DFT results

optB88-vdW//rev-vdW-DF2 run on cyclo[CH(CH₃)CH₂CH₂CH₂CH₂]* → cyclo[C(CH₃)CH₂CH₂CH₂CH₂]* + H* on Al/Sc-terminated Al₃Sc(111) (remark: the same calculation in rev-vdW-DF2 missed its lab check) finished: activation barrier from the adsorbed reactant = 1.24 eV, energy of the transition state relative to the gas-phase reactant = 0.59 eV
binary-encounter-Bethe (BEB) theory on Hartree-Fock orbitals with an ωB97M-V threshold run on gaseous Zr(NEtMe)2, name: bis(ethylmethylamido)zirconium (remark: not checked against measurements; Hartree-Fock's electronic state may differ from DFT's; a ground state's spin is unsure; spin-contaminated) finished: peak total electron-impact ionization cross section = 26.2 Å², electron energy at the peak of the ionization cross section = 72 eV
transition-state theory on r²SCAN-D4//PBE0-D3(BJ) run on gas-phase reaction SnH3Cl → SnH2 + HCl (remark: not checked against measurements) finished: log10 of the high-pressure rate constant in s⁻¹ (200 °C) = -6.1, log10 of the high-pressure rate constant in s⁻¹ (300 °C) = -2.6, log10 of the high-pressure rate constant in s⁻¹ (400 °C) = -0.1
LAK with a full core hole on r²SCAN geometries run on amorphous In-Zn oxide (In:Zn = 1:1), O atom (neighbours Zn at 1.93 Å (which has 4 O), Zn at 1.99 Å (4 O), In at 2.10 Å (6 O), In at 2.24 Å (6 O)), defect-free, quenched sample 4, 1 eV broadening, energy scale calibrated to ZnO's measured peak (remark: not checked against measurements; a learned potential made the glass) finished: peak cross-section of the O K-edge absorption (1st of 2 peaks) = 0.90 Mb, peak cross-section of the O K-edge absorption (2nd of 2 peaks) = 0.70 Mb